formula & symmetry & method & result \\
\hline
TcSiP & #12 & PBEsol, quasi-harmonic to first order & mean linear thermal expansion at 300 K by PBEsol 5.8 10⁻⁶/K; mean linear thermal expansion from 300 to 1000 K by PBEsol 6.6 10⁻⁶/K; mean Grüneisen parameter at 300 K by PBEsol 1.39 \\
Yb2Tl & Pnma & PBEsol, quasi-harmonic to first order & mean linear thermal expansion at 300 K by PBEsol 18.4 10⁻⁶/K; mean Grüneisen parameter at 300 K by PBEsol 1.27; thermal pressure coefficient at 300 K by PBEsol 1.93 MPa/K \\
Ni2PrAs2 & #129 & PBEsol, quasi-harmonic to first order & mean linear thermal expansion at 300 K by PBEsol 12.3 10⁻⁶/K; mean linear thermal expansion from 300 to 1000 K by PBEsol 12.9 10⁻⁶/K; mean Grüneisen parameter at 300 K by PBEsol 2.00; thermal pressure coefficient at 300 K by PBEsol 4.85 MPa/K \\
LaB2C4 & Pmma & PBEsol, quasi-harmonic to first order & mean linear thermal expansion at 300 K by PBEsol 4.5 10⁻⁶/K; mean linear thermal expansion from 300 to 1000 K by PBEsol 5.7 10⁻⁶/K; mean Grüneisen parameter at 300 K by PBEsol 0.91; thermal pressure coefficient at 300 K by PBEsol 1.70 MPa/K \\
BeIr3Zr3P2 & #189 & PBEsol, quasi-harmonic to first order & mean linear thermal expansion at 300 K by PBEsol 7.1 10⁻⁶/K; mean linear thermal expansion from 300 to 1000 K by PBEsol 7.7 10⁻⁶/K; mean Grüneisen parameter at 300 K by PBEsol 1.91 \\
PdP2 & I-42d & PBEsol, quasi-harmonic to first order & mean linear thermal expansion at 300 K by PBEsol 5.6 10⁻⁶/K; mean linear thermal expansion from 300 to 1000 K by PBEsol 6.4 10⁻⁶/K; mean Grüneisen parameter at 300 K by PBEsol 0.96 \\
LaCo6Ni6B6 & R-3m & PBEsol, quasi-harmonic to first order & mean linear thermal expansion at 300 K by PBEsol 7.5 10⁻⁶/K; mean linear thermal expansion from 300 to 1000 K by PBEsol 8.9 10⁻⁶/K; mean Grüneisen parameter at 300 K by PBEsol 1.45; thermal pressure coefficient at 300 K by PBEsol 5.07 MPa/K \\
NaZr3TiN5 & C2/m & PBEsol, quasi-harmonic to first order & mean linear thermal expansion at 300 K by PBEsol 8.0 10⁻⁶/K; mean linear thermal expansion from 300 to 1000 K by PBEsol 9.4 10⁻⁶/K; mean Grüneisen parameter at 300 K by PBEsol 1.89; thermal pressure coefficient at 300 K by PBEsol 5.45 MPa/K \\
MnP-type WP & Pnma & PBEsol, quasi-harmonic to first order & mean linear thermal expansion at 300 K by PBEsol 6.3 10⁻⁶/K; mean linear thermal expansion from 300 to 1000 K by PBEsol 7.0 10⁻⁶/K; mean Grüneisen parameter at 300 K by PBEsol 1.72 \\
IrBaNaH6 & #216 & PBEsol, quasi-harmonic to first order & mean linear thermal expansion at 300 K by PBEsol 25.8 10⁻⁶/K; mean Grüneisen parameter at 300 K by PBEsol 1.56 \\